Computed values

fluorinated monoclinic HfO2(-111), with 18.3 F per nm², surface F atom (bonded to 2 Hf; 3.0 Å below the adsorbate-free surface's top heavy atom) beside intact adsorbed ZrCp(NMe2)3, coverage 0.76 per nm² by r²SCAN ΔSCF on r²SCAN+rVV10 geometries (remark: its lab check passed, but had no case like this; the surface is metastable, as it has a lower form; partly dissociated, with a bond stretched by over 18%; a bond of the surface opens) → F 1s binding energy (referenced to the vacuum level of the adsorbate-free surface, calibrated to one measured line) 693.33 eV
moly disilicide, step edge parallel to [1$\bar{1}$0] between (110) terraces, C11b structure, unreconstructed single-layer step on the vicinal (3 3 $\bar{2}$) surface, 11.7 Å terraces, third-lowest-energy edge termination (PBEsol, midway chemical potentials), least-coordinated atom Mo with 5 neighbours, 1 Si atom per period short of bulk plus terraces by RPBE on rescaled PBEsol geometries (remark: such dipoles came out smaller than the few measured ones) → dipole moment per step-edge period μ$_{step}$ (positive for a work function decrease) 0.548 D
N$_{2}$ adsorbed at the bare (110) facet of GaAs, 0.74 intact molecules per nm² by RPBE-D3//r²SCAN+rVV10 (remark: the same calculation in r2SCAN+rVV10 missed its lab check) → adsorption energy (negative if bound) -0.11 eV
HfO$_{2}$/SiO$_{2}$ dielectric stack on the (001) surface of Si$_{0.75}$Ge$_{0.25}$ constrained in plane to the Si lattice constant, Ge atom (bonded to 2 Si at 2.33 to 2.38 Å, 1 Al at 2.38 Å and 1 Ge at 2.42 Å; bonded to the added Al; 1.8 Å into the Si0.75Ge0.25 from the Si0.75Ge0.25/SiO2 interface at the channel's lower face) at a Si dangling bond (backed by two Ge and one O) with Al in place of the Si (charge 0; 0.7 Å into the Si0.75Ge0.25 from the Si0.75Ge0.25/SiO2 interface at the channel's lower face) in a stack by PBEsol ΔSCF on HSE06 geometries (remark: atoms' shifts narrowly missed their lab check; one small model of the interface; the alloy is an ordered stand-in) → Ge 2p core-level shift (CLS) referenced to the same atom in the defect-free cell -0.17 eV, initial-state term of ΔE$_{B}$(Ge 2p) relative to the same atom in the defect-free model -0.11 eV, final-state contribution to the Ge 2p core-level shift relative to the same atom without the defect -0.06 eV